Simulation summary

Calculations on Ti at an interstitial site (Ti<sub>i</sub>) in Ge (at the measured lattice, charge +1, spin 3/2, about Td symmetry, nucleus: Ge with 4 Ge at 2.43 to 2.45 Å, 5.0 Å from the atom with the most spin, mean of 4 alike) with HSE06 hybrid DFT (remark: the isotropic part lacks core polarization) yield an isotropic ⁷³Ge hyperfine constant of -6.39 MHz and a ⁷³Ge anisotropic hf coupling A<sub>aniso</sub> (A∥ = A<sub>iso</sub> + 2A_aniso) of 0.03 MHz.